Calculated properties

Q: What does HSE06 on r2SCAN geometries give for a Ga atom (bonded to 4 O at 1.82 to 1.89 Å) (the lower in coupling of 2 such) in amorphous InGaZnO4 (cooled at 270 K/ps) (defect-free, quenched sample 8) (remark: such values missed their lab check; a learned potential made the glass)?
A: The ⁷¹Ga quadrupolar coupling constant C_Q is 12.7 MHz.

Task: estimate the LAK on r2SCAN geometries result for a Ga atom (bonded to 6 O at 1.89 to 2.23 Å) in amorphous Ga2O3 (defect-free, quenched sample 2) (remark: such values missed their lab check; a learned potential made the glass).
Answer: ⁷¹Ga quadrupolar coupling constant C_Q 17.5 MHz

Task: estimate the r²SCAN result for a Ga atom (neighbours O at 1.87, 1.94 and 1.94 Å; H at 1.59 Å; nearest metal Zn at 2.81 Å; 1.59 Å from the defect) at interstitial H (charge -1; as H on metal; nearest metals Ga at 1.6 Å, Ga at 2.3 Å, Zn at 2.6 Å, Zn at 3.1 Å and Zn at 3.3 Å) in non-crystalline In–Ga–Zn oxide with [In]:[Ga]:[Zn] = 1:3:6 (remark: such values missed their lab check; a learned potential made the glass; usually not the lowest form at this charge).
Answer: ⁷¹Ga quadrupolar coupling constant C_Q 21.9 MHz and asymmetry parameter η of the electric field gradient tensor 0.15

Task: estimate the r²SCAN result for a Ga atom (neighbours O at 1.80, 1.82, 1.86 and 2.00 Å; nearest metal Ga at 3.02 Å; 2.46 Å from the defect) at interstitial H (charge +1; as a hydroxyl; nearest metals Ga at 2.5 Å, Ga at 2.6 Å, In at 2.9 Å, In at 3.3 Å and Zn at 3.5 Å) in non-crystalline In–Ga–Zn oxide with [In]:[Ga]:[Zn] = 1:3:2 (remark: such values missed their lab check; a learned potential made the glass).
Answer: ⁷¹Ga quadrupolar coupling constant C_Q 35.4 MHz and asymmetry parameter η of the electric field gradient tensor 0.67

Task: estimate the HSE06 on r2SCAN geometries result for a Ga atom (bonded to 4 O at 1.82 to 1.96 Å) in amorphous In-Ga mixed oxide with a molar In-to-Ga ratio of 1:1 (defect-free, quenched sample 1) (remark: such values missed their lab check; a learned potential made the glass).
Answer: ⁷¹Ga quadrupolar coupling constant C_Q 24.8 MHz

Task: estimate the LAK on r2SCAN geometries result for a Ga atom (bonded to 6 O; 2.80 Å from the defect) at interstitial H (charge -1; as a hydroxyl; nearest metals Ga at 2.4 Å, Ga at 2.4 Å, Ga at 2.4 Å, Ga at 2.5 Å and Ga at 2.8 Å) in non-crystalline In–Ga–Zn oxide with [In]:[Ga]:[Zn] = 1:4:1 (remark: such values missed their lab check; a learned potential made the glass; it may ionize in a larger cell; metals trap two of the electrons, and in HSE06 such forms are almost never as stable as charge +1).
Answer: ⁷¹Ga quadrupolar coupling constant C_Q -14.8 MHz

Task: estimate the LAK on r2SCAN geometries result for a Ga atom (with a share of the trapped electrons; neighbours O at 1.83, 1.86 and 1.89 Å; nearest metal In at 2.70 Å; 4.4 Å from the defect) at interstitial H (charge -1; as a hydroxyl; nearest metals In at 2.6 Å, Ga at 2.6 Å, In at 2.6 Å, Ga at 2.9 Å and Ga at 3.3 Å) in amorphous In-Ga-Zn oxide (In:Ga:Zn = 1:2:1) (remark: such values missed their lab check; a learned potential made the glass; metals trap two of the electrons, and in HSE06 such forms are almost never as stable as charge +1; includes a lasting rearrangement of the glass).
Answer: ⁷¹Ga quadrupolar coupling constant C_Q -9.2 MHz and asymmetry parameter η of the electric field gradient tensor 0.39

Q: What does r²SCAN give for a Ga atom (with a share of the trapped electrons; neighbours O at 1.88, 1.90 and 1.97 Å; nearest metal Zn at 2.39 Å; 3.44 Å from the defect) at an O vacancy holding one H (charge -1; as H on metal; the missing O was bonded to 2 Ga and 2 Zn; nearest metals Ga at 1.8 Å, Zn at 2.6 Å, Zn at 2.8 Å, Zn at 3.3 Å and Zn at 3.4 Å) in amorphous Ga-Zn oxide (Ga:Zn = 1:2) (remark: such values missed their lab check; a learned potential made the glass; metals trap two of the electrons, and in HSE06 such forms are almost never as stable as charge +1; includes a lasting rearrangement of the glass)?
A: The ⁷¹Ga quadrupolar coupling constant C_Q is -24.2 MHz and the asymmetry parameter η of the electric field gradient tensor is 0.63.

Task: estimate the r²SCAN result for a Ga atom (bonded to 4 O; 2.31 Å from the defect) at an O vacancy holding two H (charge +2; as one H on metal and a hydroxyl; the missing O was bonded to 3 Ga; nearest metals Ga at 2.0 Å, Ga at 2.2 Å, Ga at 2.6 Å, Ga at 3.2 Å and Ga at 3.4 Å) in amorphous In-Ga oxide (In:Ga = 1:5) (remark: such values missed their lab check; a learned potential made the glass; the sign means little, as η is near 1).
Answer: ⁷¹Ga quadrupolar coupling constant C_Q -6.3 MHz and asymmetry parameter η of the electric field gradient tensor 0.96

Q: What does r²SCAN give for a Ga atom (bonded to 4 O; 3.07 Å from the defect) at interstitial H (charge +1; as a hydroxyl; nearest metals Ga at 2.4 Å, In at 2.6 Å, In at 2.9 Å, Zn at 3.0 Å and Ga at 3.1 Å) in non-crystalline In–Ga–Zn oxide with [In]:[Ga]:[Zn] = 2:3:1 (remark: such values missed their lab check; a learned potential made the glass; includes a lasting rearrangement of the glass)?
A: The ⁷¹Ga quadrupolar coupling constant C_Q is -15.7 MHz and the asymmetry parameter η of the electric field gradient tensor is 0.84.

Task: estimate the LAK on r2SCAN geometries result for a Ga atom (bonded to 5 O at 1.87 to 2.15 Å) in amorphous In-Ga oxide (In:Ga = 3:1) (defect-free, quenched sample 1) (remark: such values missed their lab check; a learned potential made the glass).
Answer: ⁷¹Ga quadrupolar coupling constant C_Q -9.6 MHz

Q: What does LAK on r2SCAN geometries give for a Ga atom (bonded to 4 O; to 5 O without the defect; 2.21 Å from the defect) at an O vacancy (charge +2; the missing O was bonded to 1 In, 2 Ga and 1 Zn; nearest metals In at 2.2 Å, Ga at 2.2 Å, Ga at 2.4 Å, Zn at 3.1 Å and Ga at 3.2 Å) in non-crystalline In–Ga–Zn oxide with [In]:[Ga]:[Zn] = 4:2:3 (remark: such values missed their lab check; a learned potential made the glass; the structure isn't a minimum in HSE06)?
A: The ⁷¹Ga quadrupolar coupling constant C_Q is -24.6 MHz.

Q: What does r²SCAN give for a Ga atom (bonded to 5 O; 3.76 Å from the defect) at interstitial H (charge -1; as H on metal; nearest metals Ga at 1.5 Å, Ga at 2.5 Å, In at 2.6 Å, In at 3.0 Å and In at 3.1 Å) in non-crystalline In–Ga–Zn oxide with [In]:[Ga]:[Zn] = 2:2:1 (remark: such values missed their lab check; a learned potential made the glass; usually not the lowest form at this charge; includes a lasting rearrangement of the glass)?
A: The ⁷¹Ga quadrupolar coupling constant C_Q is -20.8 MHz and the asymmetry parameter η of the electric field gradient tensor is 0.25.

Task: estimate the HSE06 on r2SCAN geometries result for a Ga atom (bonded to 4 O at 1.82 to 1.96 Å) in amorphous In-Ga-Zn oxide (In:Ga:Zn = 2:1:1) (defect-free, quenched sample 7) (remark: such values missed their lab check; a learned potential made the glass).
Answer: ⁷¹Ga quadrupolar coupling constant C_Q 21.3 MHz

Task: estimate the LAK on r2SCAN geometries result for a Ga atom (bonded to 5 O at 1.86 to 2.10 Å) in amorphous Ga-Zn mixed oxide with a molar Ga-to-Zn ratio of 5:1 (defect-free, quenched sample 2) (remark: such values missed their lab check; a learned potential made the glass).
Answer: ⁷¹Ga quadrupolar coupling constant C_Q -16.2 MHz

Q: What does r2SCAN with semicore states give for a Ga atom (bonded to 4 O at 1.82 to 1.89 Å) (the highest in coupling of 3 such) in amorphous Ga-Zn oxide (Ga:Zn = 1:1) (defect-free, quenched sample 1) (remark: such values missed their lab check; a learned potential made the glass)?
A: The ⁷¹Ga quadrupolar coupling constant C_Q is 13.7 MHz.